DFT results

- GaNiHo (Pnma, no. 62): r2SCAN meta-GGA width of hyperbolic range 0.00 eV, mean interband ε2 from 800 to 2500 nm 42
- Zn2Ni (Cmcm, no. 63): r2SCAN meta-GGA width of hyperbolic range 0.00 eV, mean interband ε2 from 800 to 2500 nm 28
- CuYCa2 (P4mm, no. 99): r2SCAN meta-GGA width of hyperbolic range 0.00 eV, mean interband ε2 from 800 to 2500 nm 36
- ordered BaIn3.5Ga0.5 (P-4m2, no. 115): r2SCAN meta-GGA width of hyperbolic range 0.03 eV, mean interband ε2 from 800 to 2500 nm 30